{"formula": "SrTiO3 in its perovskite form", "case": "(001) film at +3% biaxial strain, space group Ima2", "xc": "r2SCAN+rVV10", "remark": "not checked against measurements", "mean bond length of Sr [Å]": 2.752, "shortest bond of Sr [Å]": 2.634, "effective coordination number of Sr": 11.0, "largest displacement of Sr from its ideal site [Å]": 0.17, "mean bond length of Ti [Å]": 1.932, "shortest bond of Ti [Å]": 1.861}